Calculated properties

The V_Al–O complex in cubic Ni3Al (Pm-3m) (O neighboring 4 Ni and 1 Al, vacancy creation included, reference states: O2(g) for added O, elemental aluminum for removed Al) was studied in PBEsol on rescaled r2SCAN geometries (remark: not checked against measurements; run without spin, though r2SCAN would give the crystal moments), where its energy of solution ΔE_sol (ZPE not included) equals 2.48 eV and its impurity solution energy after r2SCAN zero-point correction equals 2.52 eV.
Within a collision-limit estimate on r2SCAN-D4//PBE0-D3(BJ), the gas-phase reaction In(NMe2)(OH)2 → In(OH)2 + NMe2 (remark: not checked against measurements) is found to have a log10 of the upper limit to the high-pressure-limit rate constant (s⁻¹) at 200 °C of -1.9, a log10 of the upper limit to the high-pressure-limit rate constant (s⁻¹) at 300 °C of 1.8 and a log10 of the upper limit to the high-pressure-limit rate constant (s⁻¹) at 400 °C of 4.3.
an isolated pair of neutral Os and Bi atoms (lowest electronic state found, relative to the separate atoms) was studied in scalar-relativistic MP2 (remark: not checked against measurements), where its V(r = 0.45 Å) equals 8216.1 eV, its V(r = 1 Å) equals 379.2 eV and its V(r = 1.1 Å) equals 244.0 eV.
A surface W atom (bonded to 2 H and 10 W; level with the adsorbate-free surface's top heavy atom) beside reacted PH3 (split into HP (on W) and 2 × H (on W)) on bare W(110) surface (surface coverage 0.88 nm⁻²) was studied in RPBE ΔSCF on r2SCAN+rVV10 geometries (remark: its lab check passed, but had no case like this; other products may be lower), where its W 4f7/2 binding energy (referenced to the Fermi level, calibrated to one measured line) equals 31.29 eV and its W 4f7/2 BE shift from the substrate signal equals -0.10 eV.
An O atom (bonded to C and Si; one of 3 alike) of intact adsorbed Si(OEt)4 on clean α-Al2O3(0001) slab (surface coverage 0.73 nm⁻²) was studied in HSE06 ΔSCF on r2SCAN+rVV10 geometries (remark: not checked against measurements), where its ΔEB(O 1s) relative to O bound to C and Si in gaseous Si(OC₂H₅)₄ equals 0.46 eV.
Within HSE06 ΔSCF, a Si atom (bonded to 2 O at 1.64 to 1.68 Å, 1 N at 1.76 Å and 1 C at 1.92 Å; 1.8 Å from the defect's centre; 2.2 Å into the amorphous SiO2 from the interface at the Si face (0001) of 4H-SiC) at an O vacancy (charge +2; 2.0 Å into the amorphous SiO2 from the interface at the Si face (0001) of 4H-SiC) in a stack of SiO2/4H-SiC structure (polar faces) after nitridation (remark: atoms' shifts narrowly missed their lab check; one small model of the interface; atoms move off their sites; the frozen core made Si's shifts 12% too large in test molecules; includes this model's interface dipole) is found to have a Si 2p CLS vs. the mean BE inside defect-free 4H-SiC of 2.13 eV.
the reaction Ti(C6H6)2(g) + Si2H6(g) → TiSi2(s) + 2 C6H6(g) + 3 H2(g) was studied in CCSD(T) with measured sublimation enthalpies and rev-vdW-DF2's formation energy of the solid, where its reaction enthalpy at 298 K equals -2.21 eV.
Within rev-vdW-DF2, the reaction Ir(MeCp)* → Ir* + (MeCp)* on Ir(211) (remark: this method puts whole depositions too far uphill) is found to have an energy change of the surface reaction, each species adsorbed on its own of -0.04 eV.
Within PBE0-D3(BJ) on r2SCAN+rVV10 geometries, the reaction Zr-O + H2 → Zr-H + H-O of one molecule with one Zr-O bond in amorphous phase of ZrO2 (single 2.07 Å bond picked for low TS energy, attacked Zr 6-fold coordinated by O, leaving O 3-fold coordinated by Zr with its other bonds at 126° and 129° to this one) (remark: barely checked against measurements; a learned potential made the glass; other bonds change too; probably about 0.2 eV too low, to judge by coupled cluster on molecules; the search is unsure in glasses with a metal; the attacked bond doesn't fully break; a higher saddle may lie on the way) is found to have a transition-state energy relative to the gas-phase molecule and pristine glass of 0.85 eV and a transition-state energy above the molecule's lowest state beside the bond of 0.41 eV.
Within r2SCAN, O_i diffusion in TiN (path: the lowest for long-range travel) (remark: not checked against measurements) is found to have a diffusion barrier of 1.30 eV, a migration volume (positive if pressure raises the barrier) of 0.8 Å^3, a rate of change of the diffusion barrier with equibiaxial tensile strain in the (001) plane of -22 meV/% and a strain sensitivity of the diffusion (migration) barrier, ∂Em/∂ε, uniaxial stress along [100], tension positive of -9 meV/%.
The etch step (*Ge)3Ge(OH) + HF(g) → (*Ge)2GeF(OH) + *GeH (HF breaking the Ge-Ge back bond) on Ge(111) with a single hydrogen atom chemisorbed on each first-layer germanium atom (1.25 nm² supercell) was studied in RPBE//r2SCAN+rVV10 (remark: r2SCAN+rVV10 missed its lab check on barriers), where its activation energy from the adsorbed state equals 2.23 eV and its reverse activation barrier equals 1.22 eV.
monoclinic (P21/c) Hf0.5Zr0.5O2 with Gd on 3.12% of the cation sites, Ga on 3.12% of the cation sites and compensating vacancies on 1.56% of the O sites (stress-free, one quasi-random Hf15Zr15GdGaO63 cell) was studied in LDA (remark: not checked against measurements), where its smallest of the three pseudocubic lattice parameters equals 5.077 Å, its intermediate pseudocubic lattice constant equals 5.158 Å and its longest pseudocubic lattice parameter equals 5.235 Å.
the (021) twin boundary in monoclinic HfO2 was studied in HSE06 (remark: not checked against measurements), where its work of separation into two free surfaces equals 2.12 J/m2.
A Ga substitutional on In in InP (Δμi = 0 for all elements, relative to the elemental phases) was studied in HSE06 (remark: not checked against measurements), where its defect formation energy E^f for a mid-gap Fermi level equals -0.25 eV, its preferred defect charge q with the electron chemical potential at mid-gap equals 0.00 e and its defect formation energy ΔHD,q (q = 0, EF = EV) equals -0.25 eV.
Pt6 cluster on Cu(100) was studied in r2SCAN+rVV10 (remark: this method missed its lab check; reactions weren't searched for, so a lower one may exist), where its ΔE (surface-bond-breaking vs lowest-energy intact configuration) equals -0.58 eV.
the CH3N(CH)CH3 adsorbate on Rh(111) was studied in rev-vdW-DF2, where its closest C(ads)–Rh(surf) contact equals 2.04 Å, its closest N(ads)–Rh(surf) contact equals 2.14 Å and its max. C-N bond length (adsorbate) equals 1.48 Å.
SiH3(NMe2) adsorbed on amorphous SiO2 with 4.1 F per nm² (coverage 0.69 per nm², intact) was studied in HSE06-D3//r2SCAN+rVV10 (remark: not checked against measurements; one small patch, and a learned potential made the glass; the surface is metastable, as it has a lower form), where its E_slab+ads − E_slab − E_ads,free equals -0.63 eV.
A P substitutional on Zn in ZnO (trigonal C_3v center, charge q = +3) was studied in PBEsol at r2SCAN's lattice (remark: further local modes may be missing), where its interatomic distance d_P–O from the defect P, averaged over 4 adjacent O atoms equals 1.581 Å.
interstitial O atom in the vicinity of the a-HfO2/a-In3GaZn2O8 interface (1.0 Å into the amorphous HfO2 from interface 1, bonded to 1 In + 2 O at charge +2, bonded to 1 Hf + 1 In + 1 Zn at charge -2) was studied in HSE06 (remark: one site in one model; this method missed its lab check; includes rebonding), where its E − EV of amorphous In3GaZn2O8 for the vertical +1 → 0 transition equals 2.72 eV, its E_rel (q: +1 → 0, after the vertical transition) equals 1.61 eV, its E − EV of amorphous In3GaZn2O8 for the vertical 0 → +1 transition equals -0.34 eV, its E_rel (q: 0 → +1, after the vertical transition) equals 1.45 eV and its mass-weighted distortion ΔQ (+1/0) equals 7.1 amu^½ Å.
Within LAK on r2SCAN geometries, an O atom (bonded to 3 In at 2.12 to 2.18 Å) in amorphous In-Ga-Zn oxide (In:Ga:Zn = 5:1:3) (defect-free, quenched sample 1) (remark: such values missed their lab check; a learned potential made the glass) is found to have an oxygen-17 quadrupolar coupling C_Q of 3.88 MHz.
Within r2SCAN, slip by 1/3[-12-10] on the (10-10) plane in hexagonal CdS (P63mc) (glide-plane interlayer distance 2.36 Å, biaxially compressed by 2% parallel to the slip plane) is found to have a slip vector magnitude of 4.081 Å.
The etch step H2O2(g) → H2O (near the surface, with no covalent bond to it) + O (on its neighbour Si and a further Si), with the surface's Si-Si parted (the first reaction of H2O2 near the Ge-Si back bond of (*Si)2(*SiH)GeH) on 2×1-reconstructed Si0.5Ge0.5(100) surface, one H per dimer atom (at a site where one Si atom starts bonded to Si at 2.35, Ge at 2.38, Ge at 2.40, Ge at 2.41 Å, 1.22 nm² cell) was studied in r2SCAN+rVV10 (remark: one random arrangement of the alloy), where its zero-point correction to the activation barrier from the adsorbed state equals -0.06 eV, its difference in zero-point vibrational energy between the transition state and the separated reactants equals -0.03 eV, its change in zero-point energy on adsorption, before reaction equals 0.03 eV and its reaction ZPE change, ΔZPE_rxn (product minus separated reactants) equals 0.05 eV.
the aqueous cleavage of the In-P bond of In(OH)2(H2O)-PH2 (a cluster model of InP) by OH⁻ (3 further explicit waters, etchant at 1 mol/L, hydrolysis) was studied in B3LYP-D4/C-PCM (remark: this method missed its lab check; the metal has fewer neighbors than in many solids, so may react far more easily than its film; the metal may hold too few waters; ωB97M-V's barriers on metals are below measured ones), where its ΔG at 25 °C from the lower to the upper of the two points defining the ωB97M-V barrier equals 135.8 kJ/mol.
A C atom (bonded to 2 H, C and Al; one of 3 alike) of intact adsorbed AlEt3 on Ru(0001)-(2×2) with 0.25 ML of O in hcp sites (surface coverage 0.99 nm⁻²) was studied in RPBE ΔSCF on r2SCAN+rVV10 geometries (remark: its lab check passed, but had no case like this), where its C 1s binding energy (referenced to the Fermi level, calibrated to one measured line) equals 282.93 eV.
gaseous CH2FCF3⁺ (doublet, cation of: 1,1,1,2-tetrafluoroethane) was studied in ωB97X-D3(BJ), where its E_ZPE equals 1.183 eV, its lowest harmonic vibrational frequency equals 75 1/cm and its highest harmonic vibrational frequency equals 3217 1/cm.
Within ωB97M-V//ωB97X-D3(BJ), the reaction TeO3(g) + e⁻ → TeO2⁺(g) + O(g) + 2e⁻ (remark: not checked against measurements; unsure, as CCSD(T) disagrees) is found to have a thermochemical threshold Eth(0 K) of 12.40 eV.
Within one-shot HSE06 on r2SCAN+rVV10 orbitals and geometries, a freestanding anatase (I41/amd) TiO2 (110) slab with 12 cation layers (1 H2O adsorbed on each surface per 25 Å² cell) (remark: not checked against measurements; these methods wrongly put other TiO2 phases below rutile) is found to have an energy relative to bulk rutile (P42/mnm) and isolated H2O at 0 K of -4.0 meV per cation and a parent-crystal energy referenced to the bulk P42/mnm rutile phase of -90.5 meV per cation.
Within r2SCAN+rVV10, one H2 molecule in vitreous Al3O3N (at the transition state in one cell's bottleneck window, ringed by 5 aluminum, 1 nitrogen and 4 oxygen atoms, centered 1.59 Å from the nearest atom of the unperturbed matrix, closest approach 1.40 Å between hydrogen and oxygen) (remark: a learned potential made the glass; for the intact gas, which may also react with the glass) is found to have a highest harmonic frequency of the guest (host atoms fixed) of 3020 1/cm, a 2nd highest guest harmonic frequency in the frozen-host approximation of 1420 1/cm, a 3rd highest harmonic frequency from the guest-only partial Hessian of 1170 1/cm, a harmonic vibrational frequency of the guest's 4th highest mode with the glass atoms frozen of 1070 1/cm and a harmonic vibrational frequency of the guest's 5th highest mode with the glass atoms frozen of 850 1/cm.
Within PBE0-D3(BJ)//ωB97X-D3(BJ), the gas-phase dissociative electron attachment e⁻ + InCl(OiPr) → In(OiPr) + Cl⁻ (remark: not checked against measurements) is found to have a thermochemical threshold Eth(0 K) of -1.39 eV.
Within ωB97X-D3(BJ), the vapor-phase conversion of SiH2I2 and SiH2Cl2 into SiHClI2 and SiH3Cl by exchange of ligands is found to have a bond length r(Si–H) (reactant 1, reacting bond) of 1.48 Å, a Mayer bond order in reactant 1 of the Si–H bond involved in the reaction of 0.94, a Hirshfeld atomic charge on silicon in reactant 1 of 0.24 e, a R_Si–Cl (reacting bond in reactant 2) of 2.04 Å, a Mayer bond index for the Si-Cl bond that reacts in the second reactant of 1.18 and a Si Hirshfeld charge (reactant 2) of 0.35 e.
Within r2SCAN+rVV10, Ce-doped polar orthorhombic HfO2 (Pca2₁) with Ce on 6.25% of cation sites (Hf30Ce2O64 SQS (one configuration), (111) film strained biaxially by -1%, collective polarization reversal, anions crossing the cation planes, Pbcm-mediated) (remark: this method missed its lab check; real films switch at far lower fields) is found to have an Ec (intrinsic, max. path slope, forward) of 18.9 MV/cm and an intrinsic coercive field from the maximum slope of the switching path, backward of 18.5 MV/cm.
Within CCSD(T)//ωB97X-D3(BJ), electron-impact dissociative attachment of MoSF gas forming MoF and S⁻ (remark: not checked against measurements; some of this molecule's thresholds have a large triples correction) is found to have a thermochemical threshold Eth(0 K) of 2.64 eV.